Simulation summary

compound & system & functional & remark & result \\
\hline
Y2Si2O7 glass & reaction Y-O + NH3 → Y-NH2 + H-O of one molecule with one Y-O bond, at one 2.39 Å bond picked for a low transition state, with the attacked Y bonded to 8 O, and the leaving O to 1 Si and 2 Y at angles of 92° and 112° to the bond, at the transition state & r2SCAN+rVV10 & a learned potential made the glass; other bonds change too & Bader charge of the attacked Y 2.27 e; Bader charge of the leaving O -1.51 e; Bader charge of the molecule's N -1.47 e; Bader charge of the transferred H 0.61 e \\
amorphous Y2O3 & reaction Y-O + NH3 → Y-NH2 + H-O of one molecule with one Y-O bond, at one 2.19 Å bond picked for a low transition state, with the attacked Y bonded to 6 O, and the leaving O to 3 Y at angles of 113° and 124° to the bond, before the molecule comes & r2SCAN+rVV10 & a learned potential made the glass & Bader charge of the attacked Y 2.19 e; Bader charge of the leaving O -1.46 e \\